Simulation summary

(101) surface of α-cristobalite SiO₂ with 4.9 Q³ silanols per nm², reaction O-AlCl2* + N2H4 → O-AlCl(NHNH2)* + HCl (co-reactant's ligand exchange; following O-H* + AlCl3 → O-AlCl2* + HCl; the grafted Al is bonded to one O and one OH of the surface), calculated in a cell of 1.63 square nanometers
functional: r2SCAN+rVV10
top of the slab's occupied states referenced to vacuum before the step: -8.35 eV
vacuum-aligned lowest empty level of the slab before the surface reaction: -1.95 eV
slab HOMO energy vs. vacuum after reaction (any gas-phase product removed): -5.57 eV
E_LUMO of the reacted slab vs. vacuum (any gas-phase product removed): -1.52 eV